Be<sub>3</sub>SeTe<sub>2</sub> (#9) was studied in r²SCAN, where its average distance from the Be site to its 4 nearest neighbors equals 2.384 Å.
Within r²SCAN, BeMg<sub>2</sub>Zn<sub>2</sub>SeTe<sub>4</sub> (#8) is found to have an average distance from the Be site to its 4 nearest neighbors of 2.547 Å.
Within r²SCAN, Cd<sub>5</sub>BeS<sub>5</sub>Se (#8) is found to have an average distance from the Be site to its 4 nearest neighbors of 2.250 Å.